DFT results

Q: What does HSE give for N on S's site next to O on S's site in 2H-MoS2 (P63/mmc) (2H polytype, at the measured lattice, charge -1, C3v symmetry)?
A: The average distance between the defect N atom and 3 neighboring Mo atoms is 2.006 Å and the average distance between the defect O atom and 3 neighboring Mo atoms is 2.064 Å.